Calculated properties

Compound, Symmetry, System, Method, Remark, Result
tetragonal RuAl₃, No. 136, "(100)-oriented surface, t_film = 9.7 Å", TPSS, doubtful: it includes the strain energy of another functional's geometry, surface formation energy 2.2 J/m^2
triclinic Sc₃Pt₇Si₄, No. 2, -, DFT (r2SCAN), -, a 3.905 Å; b-axis lattice constant 7.766 Å; c-axis lattice parameter 8.185 Å
orthorhombic ordered Cd₀.₂₅Hg₀.₇₅Se, No. 31, -, vdW-DF2, doubtful: it includes the strain energy of another functional's geometry, formation energy from the elements -0.2 eV per atom
wurtzite SiC, -, "Ir-on-Si substitution (IrSi), with 2.78% iridium", DFT (PBEsol), -, calculated gap between the highest occupied and lowest unoccupied levels 0.000 eV
monoclinic ordered Sc₀.₅Ga₀.₅N, No. 12, "(010)-oriented surface, t_film = 7.7 Å", HSE12s, doubtful: the cell's symmetry or starting geometry may have kept it from a lower structure, calculated band-gap energy 1.4 eV
InGa3As2Sb2, C2, -, DFT (r2SCAN), -, calculated max. energy gap near E_F 0.344 eV; calculated gap between the highest occupied and lowest unoccupied levels 0.344 eV
monoclinic Bi₃InS₆, No. 8, "Se-on-S substitution (SeS) (site 3 of 6), site fraction 1/18", r2SCAN+D3(BJ), -, ΔE_sub 0.1 eV
ordered Zr₀.₅Ti₀.₅Pd, -, "(110) slab, thickness t ≈ 13 Å (ordered-cell indices)", hybrid DFT (HSE06), -, electron work function 3.8 eV
D019 Ni₃In, -, "Cd-on-In substitution (CdIn), site fraction 1/6", DFT (PBEsol), -, D(E) averaged from about 0.4 eV below to about 0.4 eV above E_F 1.180 states/eV per atom; spin polarization P close to the Fermi level -24.52 %; maximum atom-resolved spin moment 0.234 μ_B
monoclinic La₂Cl₅At, No. 6, "neutral vacant At site (VAt), 32-atom supercell", DFT (PBEsol), -, total spin magnetic moment of the cell 1 μ_B; maximum atom-resolved spin moment 0.150 μ_B
trigonal ordered Ge₀.₂₅Si₀.₇₅, No. 156, "neutral vacant Ge site (VGe) (site 2 of 2), supercell of 32 atoms, under germanium-rich conditions", OFR2, -, defect formation enthalpy ΔH_f 3.3 eV
HfZrMoN3, P-6m2, "neutral Mo vacancy, 48-atom cell, from the pure elements", DFT (PBEsol), -, defect formation enthalpy ΔH_f 0.4 eV
Ba2PN3, P-1, "(001) surface, 18.8 Å film", r2SCAN+D3(BJ)-ATM+SOC, doubtful: it includes the strain energy of another functional's geometry, surface formation energy 1.0 J/m^2
monoclinic Mg₂Cd₅Se₂Te₅, No. 8, "neutral vacant Se site (VSe) (next to 1 Cd and 3 Mg), 42-atom supercell, referenced to the pure elements", AM05, doubtful: it includes the strain energy of another functional's geometry, defect formation enthalpy ΔH_f 3.8 eV
tetragonal Y₅Ru₄Ga, No. 123, "neutral vacant Y site (VY) (14-fold site), 40-atom supercell, referenced to the pure elements", r2SCAN+SOC, doubtful: it includes the strain energy of another functional's geometry, defect formation enthalpy ΔH_f 3.4 eV
CrB-type VB, Cmcm, "(100) surface, 9.0 Å film", hybrid DFT (HSE06), -, electron work function 4.0 eV